DFT results

formula  symmetry  system  method  smallest gallium–phosphorus separation at maximum stress between atoms that were neighbours at zero strain [Å]  d$_{max}$(Ga–P) at peak stress over pairs that are neighbors at zero strain [Å]  smallest indium–phosphorus separation at maximum stress between atoms that were neighbours at zero strain [Å]  d$_{max}$(In–P) at peak stress over pairs that are neighbors at zero strain [Å]
indium monophosphide (InP)  #216  ordered alloy with Ga on 1 of 8 In sites, neutral In7GaP8 cell of symmetry F-43m, in tension along [111], other stresses relaxed  r²SCAN  2.41  2.94  2.57  2.85